At the ωB97X-D3(BJ) level, gaseous GeEt3Cl⁻ (doublet, anion of: chlorotriethylgermane) (remark: the ion is at best metastable) shows a maximum C-Ge-Cl angle of 160 degrees.